Calculated properties

Formula, Space group, System, Method, Result
ZrNb, Pmm2, on the lattice of TaNb, DFT (PBEsol), mean NN distance 2.805 Å; mean Zr-site bond distance (CN = 8) 2.854 Å
ReFe2Si3, Cmmm, -, hybrid DFT (HSE06), calculated band gap 0.00 eV
SrCrMoO6, Cm, -, hybrid DFT (HSE06), magnetization M 0.22 Bohr magnetons per atom
orthorhombic Ba4NiO8Ta, "Cmmm, No. 65", -, DFT (r2SCAN), enthalpy of formation -2.83 eV/atom
tetragonal Al4LuNb2, "I4/mmm, No. 139", "(001) in-plane biaxial strain of +3%, no out-of-plane cell relaxation", hybrid DFT (HSE06), calculated band gap 0.00 eV
MnAu9Cu2, P4/mmm, at 15 GPa, DFT (r2SCAN), volume per atom 15.2 Å3/atom
cubic RhRuTiTl, "F-43m, No. 216", with the lattice vectors of TiRuRhAl, hybrid DFT (HSE06), electronic density of states near the Fermi level (within about 0.2 eV) 0.081 states/eV per atom
tetragonal Ag4Ca2Ge3Sc, "P-4m2, No. 115", -, DFT (LDA), electronic density of states near the Fermi level (within about 0.2 eV) 0.427 states/eV per atom